DFT results

When ZnW2O4 (Fd-3m) is calculated with r2SCAN+U, the ρ is 9.80 g/cm^3 and the E_compound − E_competing phases is 195 meV atom⁻¹.

We ran r2SCAN+rVV10 on Na3Cu8Se8 (R-3m) and found that its net magnetization is 0.00 μB per atom.

We ran HSE06 hybrid DFT on Rb2AuSn (P-4m2) and found that its calculated E_g^dir is 1.19 eV.

We ran DFT (PBE) on rhombohedral perovskite LAO and found that its ρ is 6.37 g/cm^3, its E_compound − E_competing phases is -21 meV atom⁻¹ and its cohesive energy is 6.68 eV/atom. Measurements on it find a density of 6.532 g/cm³ (perovskite, from unit-cell volume).